Computed values

single-layer MoTe₂ contacted by ZrN(100) by r²SCAN+rVV10 with HSE06 band edges (remark: this method failed a lab check: a barrier's change between two contacts, against spectra) -> n-SBH 0.467 eV, p-SBH 0.909 eV
Pm-3m TiRu(100) on Fm-3m RbBr(100) by r²SCAN+rVV10 with HSE06 band edges (remark: this method failed a lab check: a barrier's change between two metals on one substrate) -> n-SBH 0.95 eV, p-SBH 4.41 eV
V2AlC on c-BN(110) by r²SCAN with HSE06 band edges (remark: this method failed its lab check) -> n-SBH 3.09 eV, p-SBH 2.69 eV
monolayer h-BN on Cr(100) by r²SCAN+rVV10 with HSE06 band edges -> n-SBH 2.014 eV, p-SBH 3.607 eV
SrPd₅(0001) deposited on Ge(111) by r²SCAN+rVV10 with HSE06 band edges (remark: this method failed a lab check: a barrier's change between two metals on one substrate) -> n-SBH 0.63 eV, p-SBH 0.04 eV
Co₂B(101) deposited on tetragonal PbTiO₃(100) by r²SCAN+rVV10 with HSE06 band edges (remark: this method failed a lab check: a barrier's change between two metals on one substrate) -> n-SBH 0.93 eV, p-SBH 1.93 eV
tetragonal MoO₂(100) deposited on RuAl₂(101) by r²SCAN+rVV10 with HSE06 band edges (remark: this method failed a lab check: a barrier's change between two metals on one substrate) -> n-SBH 0.73 eV, p-SBH -0.14 eV
O in place of As at the interface of Ag(110) on GaAs(110), 2.2×10¹⁴ per cm² by HSE (remark: an idealized interface; the same calculation in r2SCAN failed its lab check on Si and Ge) -> n-type Schottky barrier height 0.72 eV, Schottky barrier height for holes 0.63 eV
film of YC₂ on Si(110) by r²SCAN with HSE06 band edges (remark: this method failed its lab check) -> n-SBH 0.39 eV, p-SBH 0.73 eV
single-layer MoTe₂ contacted by In(001) by r²SCAN+rVV10 with HSE06 band edges (remark: this method failed a lab check: a barrier's change between two contacts, against spectra) -> n-SBH 0.468 eV, p-SBH 0.908 eV
Cr(110) on SnO2(110) (rutile structure) by r²SCAN+rVV10 with HSE06 band edges -> n-SBH -0.38 eV
single-layer phosphorene contacted by Bi(0001) by r²SCAN+rVV10 with HSE06 band edges (remark: this method failed a lab check: a barrier's change between two contacts, against spectra) -> n-SBH 0.501 eV, p-SBH 1.016 eV